{"formula": "vacancy-ordered double perovskite Cs2ZrBr6", "sg": "Fm-3m, No. 225", "xc": "r2SCAN meta-GGA", "ΔHf [eV per atom]": -1.9, "expt.": "formation enthalpy = -1665 kJ/mol, or -1.917 eV/atom (298 K)"}